Simulation summary

With r2SCAN+rVV10, we obtain for Pca2₁ ZrO2 with an uncompensated oxygen-vacancy concentration of 1.56% of the O sublattice (film orientation: (001), biaxial strain: 0%, cell: Zr32O63) an average polar distortion amplitude per anion, measured from the fluorite positions of 0.298 Å.

With RPBE on rescaled r2SCAN geometries, we obtain for a freestanding 2.35-nm-thick (112)-oriented thin film of Al3Hf (I4/mmm) (D0_22 structure, 10 atomic layers thick) (remark: this method missed its lab check on elements' work functions) a work function of 3.91 eV.

Calculations on tantalum mononitride (P-62m) (ε-phase, tensile loading axis [0001], lateral and shear stresses relaxed) with r2SCAN (remark: past the first instability in r2SCAN) yield a relative change in volume ΔV/V0 under 20% tensile strain of 11.9 %, a relative change in volume ΔV/V0 under 22.5% tensile strain of 13.8 %, a relative change in volume ΔV/V0 under 25% tensile strain of 15.6 %, a relative change in volume ΔV/V0 under 27.5% tensile strain of 17.7 %, a relative change in volume ΔV/V0 under 30% tensile strain of 19.5 % and a relative change in volume ΔV/V0 under 32.5% tensile strain of 21.5 %.

Calculations on the etch step (*N)2(*NH)Si(NH2) + HF(g) + H2O(g) → (*N)2SiF(NH2)···*NH2 + H2O(g) (HF adding across the Si-N back bond (to *NH), with H2O as the proton's relay) on (0001) surface of β-Si3N4 with 6.0 NH2 nm⁻² and 6.0 NH nm⁻² (surface area of 1.50 nm² per cell) with rev-vdW-DF2//r2SCAN+rVV10 (remark: not checked against measurements) yield a co-adsorption energy of both molecules before reaction (negative if bound) of -1.36 eV, a reaction energy ΔE = E(separated products) − E(separated reactants) of 0.55 eV, a lowest reaction energy found among the sites, separated reactants to separated products of 0.30 eV and an energy of the adsorbed products relative to the separated reactants, before desorption of -0.11 eV.

With r2SCAN+rVV10, we obtain for an O atom (in a molecule with no bond to the surface; bonded to H and C; donating an H bond to O) of intact adsorbed EtCOOH on α-Al2O3 (0001) (hydroxylated, bridging OH: 15.3 nm⁻²) (adsorbed at an areal density of 0.73/nm²) a bond distance R(O–H) of 1.05 Å, a bond distance R(O–C) of 1.31 Å, a H···acceptor distance of the hydrogen bond donated to O of 1.46 Å and a height above the topmost non-hydrogen atom of the adsorbate-free surface of 2.4 Å.

With HSE06 + a hydrogenic model with r2SCAN's band mass, we obtain for the Si_i defect in rocksalt lead(II) sulfide (remark: a lower state may be missing; spin-orbit coupling matters here, and is left out; this method missed its lab check) a (2+/+) CTL above the VBM of 0.80 eV, a (2+/+) CTL below the CBM of 0.00 eV, a (+/0) CTL above the VBM of 0.80 eV and a donor ionization energy (+/0) of 0.00 eV.

With r2SCAN with a full core hole, we obtain for an O atom (neighbours Ga at 1.81 Å (which has 4 O), Ga at 1.89 Å (5 O), Ga at 2.03 Å (5 O); 2.26 Å from the defect) at an O vacancy (charge +2; the missing O was bonded to 3 Ga; nearest metals Ga at 2.2 Å, Ga at 2.5 Å, Ga at 2.6 Å, Ga at 3.1 Å and Zn at 3.1 Å) in amorphous gallium-zinc oxide (5:1 Ga:Zn) (broadened by 1 eV, energy scale aligned to the experimental peak of ZnO) (remark: not checked against measurements; a learned potential made the glass) an O K-edge XAS peak cross-section (1st of 2 peaks) of 0.99 Mb and an O K-edge XAS peak cross-section (peak 2 of 2) of 0.81 Mb.

With r2SCAN+rVV10, we obtain for the reaction Al-O + CH3OH → Al-OCH3 + H-O of one molecule with one Al-O bond in amorphous LaAlO3 (at one 1.78 Å bond picked for a low transition state and for a low product, with the attacked Al bonded to 4 O, and the leaving O to 3 Al and 1 La at angles of 91°, 92° and 175° to the bond) (remark: this method missed its lab check on reaction energies; a learned potential made the glass; other bonds change too; the search is unsure in glasses with a metal; the attacked bond doesn't fully break) an E(product) − E(empty glass) − E(free molecule) of -0.63 eV.

With ωB97X-D3(BJ), we obtain for the transition state of the gas-phase protolysis Ru(Me-amd)2(CO)2 + (CH3)2NNH2 → Ru(CH3N(CH3)NH)(Me-amd)(CO)2 + HMe-amd (singlet path; HMe-amd: N,N'-dimethylacetamidine, Me-amd: N,N'-dimethylacetamidinate) a magnitude of ν_imag of 1014 1/cm and a net Hirshfeld charge on the first reactant moiety of 0.01 e.

Calculations on a surface Zr atom (bonded to 7 O, and to O of the adsorbate; 1.2 Å below the adsorbate-free surface's top heavy atom) beside intact adsorbed tricarbonyl(1,3-cyclohexadiene)ruthenium on hydroxylated monoclinic ZrO2(-111), with 4.5 bridging OH per nm² (coverage 0.75 per nm²) with HSE06 ΔSCF on r2SCAN+rVV10 geometries (remark: its lab check passed, but had no case like this; its calibration, in a metal, may not carry over; less sure for a transition metal in a compound) yield a BE(Zr 3d5/2) relative to E_vac of the surface prior to adsorption (single-line experimental calibration) of 186.68 eV.

Calculations on N-doped Pca2₁ HfO2 with N substituting on 3.12% of the anion sublattice and compensating O vacancies on 1.56% of O sites ((111) orientation, 0% equibiaxial strain, Hf32O61N2 simulation cell, homogeneous P reversal via polar/spacer layer role exchange) with HSE06 on r2SCAN+rVV10 geometries (remark: not checked against measurements; another path to the same state is lower) yield an energy barrier for polarization reversal of 81.7 meV per formula unit.

Calculations on In on Ga's site next to interstitial F in wurtzite GaN (P63mc) (charge -1, atom: F with 5 Ga at 2.00 to 2.59 Å, 6 N at 2.32 to 2.46 Å and 1 In at 2.48 Å, part of the defect) with HSE06 ΔSCF on r2SCAN geometries (remark: such values missed their lab check, which had only other elements) yield a F 1s core-level binding energy shift relative to substitutional F on the N site in charge state +2 of -3.60 eV.

With HSE06 ΔSCF on r2SCAN+rVV10 geometries, we obtain for an N atom (in a molecule with no bond to the surface; bonded to H and 2 C; accepting an H bond from O, donating an H bond to O) of intact adsorbed HNEtMe on α-cristobalite SiO2(101) surface with 4.9 single silanol groups per nm² (adsorbed at an areal density of 0.61/nm²) (remark: not checked against measurements; at best metastable, as a reacted form is lower) a core-level N 1s binding-energy shift (relative to N bonded to H and 2 C in gaseous HNEtMe) of 0.83 eV.

Calculations on the reaction Ni(iPr-dad)2* → Ni(CH3CH(CH3)NCHCHNC(CH3)CH3)(iPr-dad)* + H* on Ni/Si-terminated NiSi(111) precovered with 2.6 Si per nm² (1.54 nm² cell, iPr-dad: 1,4-diisopropyl-1,4-diazabutadiene) with harmonic transition-state theory on rev-vdW-DF2 (remark: this method missed its lab check on clean surfaces' barriers; DFT didn't follow the whole path; may be too fast, as any rise to the separated fragments isn't counted) yield a decadic logarithm of the forward rate coefficient in s⁻¹ at 200 °C of 8.6, a decadic logarithm of the forward rate coefficient in s⁻¹ at 300 °C of 9.4, a decadic logarithm of the forward rate coefficient in s⁻¹ at 400 °C of 9.9 and a common logarithm of the reaction probability per molecule striking the surface from the gas at 300 °C of 0.0.

Calculations on an O atom (of a hydroxyl; neighbours Ga at 1.87 Å (which has 4 O), Ga at 2.22 Å (5 O); H at 0.969 Å; 0.97 Å from the defect) at interstitial H (charge +1; as a hydroxyl; nearest metals Ga at 2.4 Å, Ga at 2.7 Å, Ga at 3.1 Å, Ga at 3.3 Å and Ga at 3.3 Å) in amorphous Ga2O3 with r2SCAN (remark: such values missed their lab check; a learned potential made the glass; the sign means little, as η is near 1) yield an oxygen-17 quadrupolar coupling C_Q of -6.72 MHz and a quadrupolar asymmetry parameter ηQ of 1.

Calculations on cadmium sulphide (P6_3mc) (WZ, (10-10)[-12-10] shear loading, other σij = 0) with r2SCAN yield a separation of the cadmium–sulfur neighbours most extended by the load when sheared to 31.5% strain of 2.607 Å.

Calculations on molybdenum phosphide (P-6m2) (WC-type crystal, [0001] tensile test, cell otherwise free to relax) with r2SCAN (remark: past the first instability in r2SCAN) yield a relative change in volume ΔV/V0 under 17.5% tensile strain of 4.0 %, a relative change in volume ΔV/V0 under 20% tensile strain of 4.3 %, a relative change in volume ΔV/V0 under 22.5% tensile strain of 4.4 %, a relative change in volume ΔV/V0 under 25% tensile strain of 4.5 %, a relative change in volume ΔV/V0 under 27.5% tensile strain of 5.1 % and a relative change in volume ΔV/V0 under 30% tensile strain of 5.6 %.

Calculations on the reaction O-H* + Cu(hfac)2 → O-Cu(hfac)* + Hhfac (first ligand exchange) on hydroxylated m-HfO2(-111) with 2.3 terminal and 2.3 bridging OH groups per nm² (A = 1.31 nm² per surface cell) with ωB97M-V//r2SCAN+rVV10 (remark: r2SCAN+rVV10 missed its lab check on barriers; a higher saddle may lie on the way; a lower path may exist) yield a transition-state energy relative to the adsorbed state of 1.20 eV, a TS energy vs. separated reactants of -1.61 eV, a reverse activation energy from an intermediate of 0.38 eV and a ΔE‡_overall, largest rise from any state to a subsequent one, desorption step included of 2.42 eV.

Calculations on an O atom (bonded to 1 H at 0.97 Å and 2 Hf at 2.09 to 2.22 Å; bonded to the added H; 6.0 Å into the amorphous HfO2 from the interface) at an O vacancy with added 2 H (charge +4; 5.3 Å into the amorphous HfO2 from the interface) in a stack of non-crystalline HfO2 layer over a non-crystalline InGaZnO4 underlayer with PBEsol ΔSCF on HSE06 geometries (remark: atoms' shifts narrowly missed their lab check; one small model of the interface; includes a wider rearrangement of the stack; the passivant doesn't stay bonded at the defect) yield an O 1s BE shift (reference: mean peak position inside the amorphous HfO2, defect absent) of 1.98 eV, an oxygen 1s chemical shift excluding final-state screening, referred to the average photoemission line inside the amorphous HfO2 film without the defect of 1.33 eV and a core-hole relaxation contribution to the O 1s chemical shift vs. the defect-free a-HfO2 interior average of 0.65 eV.

With LAK on r2SCAN geometries, we obtain for an O atom (bonded to 2 In and 2 Zn; 2.91 Å from the defect) at an O vacancy holding one H (charge -1; as H on metal; the missing O was bonded to 3 In and 1 Zn; nearest metals Zn at 1.8 Å, In at 1.9 Å, Zn at 2.0 Å, In at 2.8 Å and In at 3.7 Å) in amorphous indium-zinc oxide (1:3 In:Zn) (remark: such values missed their lab check; a learned potential made the glass; it may ionize in a larger cell; metals trap two of the electrons, and in HSE06 such forms are almost never as stable as charge +1; includes a lasting rearrangement of the glass; the sign means little, as η is near 1) an oxygen-17 quadrupolar coupling C_Q of 2.40 MHz.

With HSE06, we obtain for interstitial H near the interface of amorphous HfO2 on amorphous Al2O3 (1.1 Å into the amorphous Al2O3 from interface 1, bonded to 1 O at charge +1, bonded to 1 Al + 1 Hf at charge -1) (remark: one site in one model; a metastable level; its depth differs with its charge; this method missed its lab check; includes rebonding) a ΔQ (+1/0) of 5.4 amu^½ Å.

With rev-vdW-DF2, we obtain for an ordered monolayer of the thiol C11H25NS (R-SH → RS* + H*, R = 11-aminoundecyl, H* on a surface anion) on uncoated wurtzite-phase ZnO (10-10) (3-molecule cell, 4.47 molecules/nm²) (remark: this kind of calculation missed its lab check) a film thickness from the topmost atom of the uncoated substrate to the topmost atom of the monolayer, ignoring hydrogen of 13.7 Å.

With HSE06 ΔSCF on r2SCAN+rVV10 geometries, we obtain for an O atom (bonded to H and C; donating an H bond to O) of intact adsorbed HCOOH on chlorinated rutile TiO2(110), with 2.6 terminal Cl and 2.6 bridging Cl per nm² (coverage 0.87 per nm²) (remark: its lab check passed, but had no case like this) a BE(O 1s) relative to E_vac of the surface prior to adsorption (single-line experimental calibration) of 539.89 eV and an O 1s binding energy shift relative to the substrate peak of 3.22 eV.

With DD-PBE0 on HSE06 geometries, we obtain for the N_O–Ga_In pair in bixbyite indium(III) oxide (Ia-3) (charge +3, spin 1, on the In site with 6 O at a mean 2.19 Å, about C1 symmetry, nucleus: In with 5 O at 2.09 to 2.17 Å, 2.87 Å from the atom with the most spin) (remark: the ground state is unsure; the isotropic part lacks core polarization) an isotropic hyperfine coupling constant a_iso for ¹¹⁵In of -18.8 MHz and a b(¹¹⁵In) (A∥ = a + 2b) of 2.46 MHz.

With binary-encounter-Bethe (BEB) theory on G0W0 levels//ωB97X-D3(BJ), we obtain for gaseous CF3NO (name: trifluoronitrosomethane) (remark: this method missed its lab check) a σ_max (total electron-impact ionization) of 7.76 Å².

With ωB97X-D3(BJ), we obtain for the formation of Sn(CH2)(CH3)3 and HBr from Sn(CH3)4 and a free Br atom via gas-phase abstraction a Hirshfeld stockholder charge on the first product's tin atom of 0.51 e, a Br-H bond length in the second product (bond formed by the reaction) of 1.42 Å, a Br-H Mayer BO (bond formed, product 2) of 0.99 and a q_Hirshfeld(Br) in product 2 of -0.10 e.

With LAK on r2SCAN geometries, we obtain for an In atom (neighbours O at 2.06, 2.12, 2.14, 2.21 and 2.28 Å; nearest metal Ga at 3.01 Å; 2.59 Å from the defect) at an O vacancy holding one H (charge 0; as H on metal; the missing O was bonded to 3 In and 1 Zn; nearest metals Zn at 2.3 Å, In at 2.3 Å, In at 2.3 Å, In at 2.6 Å and In at 3.0 Å) in amorphous In-Ga-Zn oxide (In:Ga:Zn = 1:3:6) (remark: a learned potential made the glass; it may ionize in a larger cell; this form is never the stable one in HSE06) a spin-up minus spin-down s-electron count in the atomic PAW sphere of 0.012 electrons, a p-orbital spin population in the atom's PAW sphere of 0.002 electrons and a local d spin magnetization in the PAW sphere of 0.000 electrons.

With RPBE ΔSCF on r2SCAN+rVV10 geometries, we obtain for a C atom (in C3CoNO4; bonded to O, and to O and Ir of the surface) of reacted Co(CO)3(NO) (split into C2CoNO3 (on Ir) and CO (on Ir and O)) on Ir(111), with a quarter layer of O in fcc hollows (2×2) (coverage 0.98 per nm²) (remark: its lab check passed, but had no case like this; other products may be lower) a C 1s core-level binding energy (CLBE, Fermi-level reference, aligned to one measured peak) of 286.44 eV.

With RPBE-D3//r2SCAN+rVV10, we obtain for Zr(NEtMe)4 adsorbed on Si(100)-(2×1), with one NH2 and one H on each dimer, and every NH2 on the same side of the row (0.42 intact molecules per nm²) (remark: not checked against measurements) an electronic adsorption energy ΔE_ads, exothermic negative of -0.87 eV.

With r2SCAN with HSE06 band edges, we obtain for the Au_i defect in ordered Ga0.875Al0.125As (F-43m) (ordered phase of the alloy) (remark: a lower state may be missing) a no-phonon line energy for hole trapping by the defect in charge state -1 of 1.07 eV, a Franck–Condon shift for hole capture at charge -1 of 0.29 eV, a mean phonon energy Eph for capture of a hole by the -1 charge state of 18 meV, a Huang–Rhys factor S (lower bound, hole capture, q = -1) of 15.8, a classical hole capture barrier (q = -1) of 0.51 eV and a PL band width W(300 K) for hole capture by the -1 state of 0.30 eV.

Calculations on an O atom (bonded to 4 In; 3.82 Å from the defect) at an O vacancy holding one H (charge -1; as H on metal; the missing O was bonded to 2 In and 1 Ga; nearest metals Ga at 1.5 Å, In at 2.0 Å, In at 2.6 Å, In at 3.2 Å and Ga at 3.2 Å) in amorphous indium-gallium oxide (2:1 In:Ga) with r2SCAN (remark: not checked against measurements; a learned potential made the glass; it may ionize in a larger cell; metals trap two of the electrons, and in HSE06 such forms are almost never as stable as charge +1; without the cell's charged background, about 0.2 eV higher per unit of positive charge; with the core hole its sign may differ) yield an initial-state O 1s core-level binding energy shift relative to the O average in the defect-free film of -0.01 eV and a ΔEB(O 1s, initial state) with respect to the same site in the defect-free cell of -0.06 eV.

With LAK ΔSCF on r2SCAN geometries, we obtain for a Ti atom (bonded to 5 N at 2.11 to 2.16 Å and 1 Si at 2.78 Å; 1.9 Å from the defect's centre; in the electrode's outer plane) at an O vacancy (1.9 Å into the amorphous SiO2 from the electrode's outer plane) in a stack of amorphous SiO2 between TiN(001) electrodes with 1.7 more O per nm² (remark: atoms' shifts narrowly missed their lab check; one small model of the interface) a Ti 2p binding energy shift with respect to the same atom without the defect of -0.42 eV.